Computed values

According to a fit to the RPA's screening (on r2SCAN's bands), BeAl$_{4}$S$_{7}$ (C2/m, no. 12) has an inverse screening length of 1.29 Å⁻¹. According to a fit to the RPA's screening (on r2SCAN's bands), chalcopyrite CdGeP2 (I-42d) has an inverse screening length of 1.22 Å⁻¹. According to a fit to the RPA's screening (on r2SCAN's bands), SrPtH$_{4}$ (I4/mcm, no. 140) has an inverse screening length of 1.28 Å⁻¹. At the a fit to the RPA's screening (on r2SCAN's bands) level, HgBe5I12 (I222) shows an inverse screening length of 1.12 Å⁻¹. According to a fit to the RPA's screening (on r2SCAN's bands), CuCdBS$_{3}$ (Cc, no. 9) has an inverse screening length of 1.31 Å⁻¹. At the a fit to the RPA's screening (on r2SCAN's bands) level, antimony pentasulfide (P2$_{1}$/c, no. 14) shows an inverse screening length of 1.21 Å⁻¹. According to a fit to the RPA's screening (on r2SCAN's bands), Cs4Te3S3 (P1) has an inverse screening length of 1.13 Å⁻¹. At the a fit to the RPA's screening (on r2SCAN's bands) level, Sc$_{2}$O$_{2}$Se (P$\bar{3}$m1, no. 164) shows an inverse screening length of 1.40 Å⁻¹. According to a fit to the RPA's screening (on r2SCAN's bands), TlScTe$_{2}$ (R$\bar{3}$m, no. 166) has an inverse screening length of 1.18 Å⁻¹. According to a fit to the RPA's screening (on r2SCAN's bands), Cu$_{2}$MgZrO$_{4}$ (P2/m, no. 10) has an inverse screening length of 1.35 Å⁻¹. At the a fit to the RPA's screening (on r2SCAN's bands) level, chalcopyrite CuGaS2 (I-42d) shows an inverse screening length of 1.30 Å⁻¹. At the a fit to the RPA's screening (on r2SCAN's bands) level, GaAlO3 (I-4m2) shows an inverse screening length of 1.47 Å⁻¹. At the a fit to the RPA's screening (on r2SCAN's bands) level, BCT-zinc oxide shows an inverse screening length of 1.37 Å⁻¹. At the a fit to the RPA's screening (on r2SCAN's bands) level, CsPrS2 (R-3m) shows an inverse screening length of 1.21 Å⁻¹. At the a fit to the RPA's screening (on r2SCAN's bands) level, ordered In$_{0.25}$Ga$_{0.75}$Sb (P$\bar{4}$3m, no. 215) shows an inverse screening length of 1.13 Å⁻¹. According to a fit to the RPA's screening (on r2SCAN's bands), As$_{2}$Te$_{2}$Se (R$\bar{3}$m, no. 166) has an inverse screening length of 1.21 Å⁻¹.